DFT results

* Cu$_{2}$I$_{4}$Mg (#121): GFN1-xTB (tight binding) Hill shear modulus 10.75 GPa, Hill Young's modulus E$_{H}$ 27.31 GPa, elastic modulus C$_{11}$ 28.38 GPa, elastic modulus C$_{12}$ 16.74 GPa, elastic modulus C$_{13}$ 14.63 GPa, elastic modulus C$_{33}$ 30.06 GPa
* AlH$_{6}$Lu (#225): PBEsol Hill shear modulus 24.69 GPa, Hill Young's modulus E$_{H}$ 63.31 GPa, elastic modulus C$_{11}$ 126.8 GPa, elastic modulus C$_{12}$ 9.20 GPa, elastic modulus C$_{44}$ 12.56 GPa, maximum zone-centre vibrational frequency of the computational cell 1990 1/cm
* Pd4Au3In2 (C2/m): MACE-MPA-0 (machine-learned potential) Hill shear modulus 31.25 GPa, Hill Young's modulus E$_{H}$ 86.44 GPa, VRH Poisson's ratio 0.383, polycrystalline longitudinal sound velocity 3.522 km s⁻¹, polycrystalline transverse sound velocity 1.534 km s⁻¹, θ$_{D}$ from the mean sound velocity 199.4 K
* Ca10N4Se3S (P1): SevenNet-0 (machine-learned potential) Hill shear modulus 27.32 GPa, Hill Young's modulus E$_{H}$ 70.51 GPa, maximum zone-centre vibrational frequency of the computational cell 438.7 1/cm, mixing energy relative to Ca$_{5}$N$_{2}$Se$_{2}$ and Ca$_{5}$N$_{2}$S$_{2}$ in the C2/m structure 1.065 meV atom⁻¹, VRH Poisson's ratio 0.290, polycrystalline longitudinal sound velocity 5.518 km s⁻¹